Simulation summary

Formula	Space group	Functional	Electron occupation of the 5d subshell per lanthanum atom	Occupied La 5d band center relative to the Fermi level [eV]	Electron occupation of the 4f subshell per lanthanum atom	Occupied La 4f band center relative to the Fermi level [eV]	Electron occupation of the 4s subshell per gallium atom	Occupied Ga 4s band center relative to the Fermi level [eV]
LaGa2Al2	P4/nmm	r2SCAN meta-GGA	2.1	-2.80	0.2	-1.52	1.0	-7.17